Calculated properties

c-Ge (Fd-3m) at a substitutional V doping level of 3.4×10²⁰ cm⁻³ (atomic fraction 0.781%), periodic neutral impurities, r2SCAN lattice of the undoped host, spin-orbit coupling neglected, conduction band minimum taken at the L point / r²SCAN (remark: not checked against measurements) / centroid of the majority-spin V d resonance in the valence band relative to E_VBM -0.56 eV / bottom of the majority-spin V d level in the valence band (above the valence band edge) -0.72 eV / top of the majority-spin vanadium d level in the valence band, referenced to the valence band top -0.43 eV / V d level filling (majority spin, valence band) 100 % / share on V of the majority-spin V d level in the valence band 59 %